DFT results

Crystal & Symmetry & System & Theory & Result \\
\hline
Ti2AlN & P63/mmc & Mn interstitial defect & RPBE on r2SCAN geometries & local magnetic moment on Mn 1.96 Bohr magnetons \\
Ti3SiC2 (titanium silicon carbide) & P63/mmc & Mn diffusing interstitially & PBEsol on r2SCAN geometries & magnetic moment of the manganese atom in the minimum-energy configuration 0 Bohr magnetons \\
W (tungsten) & Pm-3n & substitutional Mn atom, most stable of the symmetry-inequivalent sites & RPBE on r2SCAN geometries & local magnetic moment on Mn 1.57 Bohr magnetons \\
Ir (iridium) & Fm-3m & Mn solute atom at the (111) surface, hcp-site manganese adatoms on the 12.5 Å wide terraces of non-reconstructed vicinal (332), spaced 8.1 Å apart parallel to the close-packed B step with triangular microfacets & DFT (PBEsol) & local magnetic moment on Mn 3.8 Bohr magnetons \\